Simulation summary

| Crystal | Symmetry | Functional | Result |
|---|---|---|---|
| U3Fe2C5 | I4/mmm | r2SCAN | average Bader volume of U 17.1 Å³; average Bader volume of Fe 10.1 Å³; average Bader volume of C 10.6 Å³ |
| Ru2HfSi | Fm-3m | r2SCAN | volume 14.5 Å³/atom |
| HfTiC | Pmmn | r2SCAN | DOS at E_F with SOC 0.56 per eV per atom; spin-orbit-corrected cohesive energy E_coh 6.80 eV per atom |
| Sc3Ag2Sn | Cmmm | r2SCAN | real part of the dielectric constant at a wavelength of 633 nm 0.87; imaginary relative permittivity (2nk) at 633 nm 13 |
| FeAgZn2 | R-3m | r2SCAN | real part of the dielectric constant at a wavelength of 633 nm -10; imaginary relative permittivity (2nk) at 633 nm 18 |
| RbCdVBr6 | C2 | r²SCAN+U+rVV10 | average Bader volume of Rb 29.4 Å³; average Bader volume of Cd 16.9 Å³; average Bader volume of V 10.4 Å³; average Bader volume of Br 38.7 Å³ |
| YZrSn | P4/nmm | r2SCAN | net spin moment 0.05 μB/atom |
| RbZrS2F | P21/m | r²SCAN+rVV10 | hole eff. mass (b direction) 0.25 m_0; hole eff. mass (c direction) 5.3 m_0 |
| Sr2ScO3Cl | P4/nmm | r2SCAN | electric field gradient V_zz at Sc 5.53 ×10²¹ V/m²; electric field gradient asymmetry η at the scandium nucleus 0.00; Sc NQCC (absolute value) 29.4 MHz; highest-frequency Sc NQR line 6.30 MHz; electric field gradient V_zz at Cl 0.64 ×10²¹ V/m²; electric field gradient asymmetry η at the chlorine nucleus 0.00 |
| KTe2O6 | C2/m | r2SCAN | m*_DOS (electrons) 1.2 m_0; effective density of states in the conduction band at room temperature 3.4e+19 cm^-3; gap to the next-higher conduction band 0.69 eV; effective mass of a hole (m*_h) 5.5 m_0; effective hole mass for density of states calculations 6.7 m_0; effective density of states in the valence band at room temperature 4.4e+20 cm^-3 |
| wolframite indium tantalate | P2/c | r2SCAN | avg. Bader charge (In) 2.05 e; avg. Bader charge (Ta) 3.03 e; avg. Bader charge (O) -1.27 e |
| ordered Rb0.5K1.5MgSn | Pm | r²SCAN shifted to the HSE06 gap | RI (long-wavelength limit) 3.37; electronic part of the relative permittivity (ε_el) 11.4; refractive index at a wavelength of 589 nm 3.38; optical birefringence (λ → ∞) 0.708; birefringence at 589 nm 1.527; direct absorption edge (α = 1 μm⁻¹) 0.81 eV |
| Ca5Cd3Br16 | Cm | r²SCAN+rVV10 | volume 31.4 Å³/atom |
| CaMn2SbO4 | C2/c | r²SCAN+U | O 2p PDOS per atom integrated over occupied states 5.2; barycentre of the filled part of the O 2p band referenced to the Fermi energy -4.81 eV |
| Zn2As2O7 (zinc pyroarsenate) | C2/c | r2SCAN | formation enthalpy -1.48 eV per atom |
| dhcp cobalt | - | r2SCAN | C_abs/V of a small sphere in water (400–700 nm) 11 μm²/μm³; C_abs/V of a small sphere in water (700–1350 nm) 3.9 μm²/μm³ |